DFT results

| Compound | Space group | System | Method | Remark | Result |
|---|---|---|---|---|---|
| Al2O3 | R-3c | corundum-type structure, in compression along [10-10], other stresses relaxed | r²SCAN | not checked against measurements; approximate; only a few wavevectors were tested | ideal strength (true stress, limited by elastic instability) 122.8 GPa; compressive engineering strain at first instability 18.5 % |
| NiAl | Pm-3m | under uniaxial tension along [100], all other stress components relaxed | r²SCAN | not checked against measurements; approximate; only a few wavevectors were tested | ideal strength (true stress, limited by elastic instability) 30.6 GPa; relative elongation ΔL/L0 at the first loss of stability 38.0 % |
| RuAl | Pm-3m | (110) biaxial tension, equal in-plane strains, zero out-of-plane normal stress | r²SCAN | not checked against measurements; run without spin, though a magnetic state lies lower at the highest stress; approximate; only a few wavevectors were tested | σ_true at first loss of stability (by phonon softening) 20.6 GPa; critical biaxial engineering strain εc for the first instability 7.1 % |
| MoSi2 | I4/mmm | C11b-type, sheared along [100] on the (010) plane, remaining stresses relaxed to zero | r²SCAN | not checked against measurements; approximate; only a few wavevectors were tested | σ_true at first loss of stability (by phonon softening) 25.9 GPa; engineering shear strain γ at first instability 14.4 % |
| Ta | Im-3m | under uniaxial compression along [111], all other stress components relaxed | r²SCAN | not checked against measurements; approximate; only a few wavevectors were tested | σ_true at first loss of stability (by phonon softening) 20.3 GPa; compressive engineering strain at first instability 9.4 % |
| Ru | P6_3/mmc | (10-10) biaxial tension, equal in-plane strains, zero out-of-plane normal stress | r²SCAN | not checked against measurements; approximate; only a few wavevectors were tested | σ_true at first loss of stability (by phonon softening) 29.7 GPa; critical biaxial engineering strain εc for the first instability 5.5 % |
| MgO | Fm-3m | in tension along [100], other stresses relaxed | r²SCAN | not checked against measurements; approximate; only a few wavevectors were tested | σ_true at first loss of stability (by phonon softening) 15.0 GPa; relative elongation ΔL/L0 at the first loss of stability 10.0 % |
| TaN | P-6m2 | WC-type structure, under a constant hydrostatic pressure of 8 GPa, in tension along [0001], other stresses relaxed, stress and strain counted from the hydrostatic state | r²SCAN | not checked against measurements; approximate; only a few wavevectors were tested | σ_true at first loss of stability (by phonon softening) 97.7 GPa; relative elongation ΔL/L0 at the first loss of stability 16.1 % |
| Al | Fm-3m | sheared along [11-2] on (111) with all other stress components relaxed to a constant 2 GPa hydrostatic tension, stress and strain in excess of their hydrostatic values | r²SCAN | not checked against measurements; approximate; only a few wavevectors were tested | σ_true at first loss of stability (by phonon softening) 3.59 GPa; engineering shear strain γ at first instability 15.3 % |
| TiN | Fm-3m | under uniaxial compression along [110], all other stress components relaxed | r²SCAN | not checked against measurements; approximate; only a few wavevectors were tested | σ_true at first loss of stability (by phonon softening) 125.9 GPa; compressive engineering strain at first instability 19.8 % |
| CoSi2 | Fm-3m | fluorite phase, relaxed tensile test along [111], constant confining pressure of 4 GPa, σ and ε referenced to the hydrostatically compressed crystal | r²SCAN | not checked against measurements; approximate; only a few wavevectors were tested | σ_true at first loss of stability (by phonon softening) 35.4 GPa; relative elongation ΔL/L0 at the first loss of stability 23.2 % |
| ZrB2 | P6/mmm | AlB2-type, (0001)[1-100] shear, other stress components relaxed | r²SCAN | not checked against measurements; approximate; only a few wavevectors were tested | σ_true at first loss of stability (by phonon softening) 41.1 GPa; engineering shear strain γ at first instability 23.2 % |